Task: estimate the r2SCAN meta-GGA result for monoclinic Ag2 Mg8 Rh1 (C2/m).
Answer: NN Mg–Rh separation 2.64 Å and NN Mg–Ag separation 2.80 Å

Q: What does r2SCAN meta-GGA give for orthorhombic Hf2 In3 Zr3 (Immm)?
A: The Hf–Hf nearest-neighbor distance is 3.07 Å and the NN Zr–In separation is 3.07 Å.

Task: estimate the r²SCAN+rVV10 result for rhombohedral Ag1 Sb6 Te10 (R3̄m).
Answer: NN Ag–Te separation 2.94 Å and NN Sb–Te separation 2.99 Å

Task: estimate the r2SCAN meta-GGA result for TaW5Mo4 (P4/mmm).
Answer: NN W–Mo separation 2.73 Å and NN Ta–W separation 2.79 Å

Q: What does r²SCAN+rVV10 give for C20H14N2O (P-1)?
A: The NN C–H separation is 1.08 Å, the NN C–O separation is 1.23 Å, the N–N nearest-neighbor distance is 1.34 Å, the NN C–N separation is 1.35 Å and the C–C nearest-neighbor distance is 1.37 Å.

Task: estimate the r2SCAN meta-GGA result for triclinic N1 Pd1 Ti6 (P1̄).
Answer: NN Ti–N separation 2.01 Å and NN Ti–Pd separation 2.54 Å

Task: estimate the r2SCAN meta-GGA result for tetragonal Ag1 Ga4 Pt3 Y2 (P4̄m2).
Answer: NN Pt–Ga separation 2.43 Å, NN Ag–Ga separation 2.55 Å and NN Y–Pt separation 3.18 Å

Task: estimate the r²SCAN+rVV10 result for TaOBr3 (C2/m).
Answer: NN Ta–O separation 1.92 Å and NN Ta–Br separation 2.43 Å

Task: estimate the r²SCAN+rVV10 result for triclinic C₁₀H₆AgNO₂ (P1̄).
Answer: NN C–H separation 1.08 Å, NN C–O separation 1.25 Å, NN C–N separation 1.31 Å, C–C nearest-neighbor distance 1.37 Å and NN Ag–O separation 2.18 Å

Task: estimate the r2SCAN meta-GGA result for monoclinic Ac2 O8 Pu1 Tl1 (P2/m).
Answer: NN Pu–O separation 1.95 Å, NN Tl–O separation 1.97 Å and NN Ac–O separation 2.51 Å

Q: What does r²SCAN+rVV10 give for triclinic C₁₄H₁₂O₅S (P1̄)?
A: The NN C–H separation is 1.08 Å, the NN C–O separation is 1.22 Å, the C–C nearest-neighbor distance is 1.38 Å and the NN O–S separation is 1.43 Å.

Task: estimate the r2SCAN meta-GGA result for CaPd2Zn9 (P6/mmm).
Answer: NN Pd–Zn separation 2.49 Å and Ca–Ca nearest-neighbor distance 2.98 Å

Q: What does r2SCAN meta-GGA give for Sc3AgN (I4/mcm)?
A: The NN Sc–N separation is 2.23 Å and the NN Sc–Ag separation is 2.85 Å.

Task: estimate the r2SCAN meta-GGA result for Y2Pt3Al4Si (P-4m2).
Answer: NN Pt–Al separation 2.42 Å, NN Al–Si separation 2.53 Å and NN Y–Al separation 3.17 Å

Task: estimate the r²SCAN+rVV10 result for monoclinic C₄H₃N₃ (Pc).
Answer: NN H–N separation 1.03 Å, NN C–H separation 1.08 Å, NN C–N separation 1.16 Å and C–C nearest-neighbor distance 1.38 Å

Task: estimate the r²SCAN+U result for tetragonal Br8 K5 U1 (I4̄).
Answer: NN U–Br separation 3.03 Å and NN K–Br separation 3.23 Å